Computed values

Compound, Space group, Case, Functional, Density of states within about 0.2 eV of the Fermi level [states/eV per atom]
hexagonal Ru4Pt, "P63/mmc, #194", "(10-10) surface plane, 4.7 Å thin film", HSE06, 0.765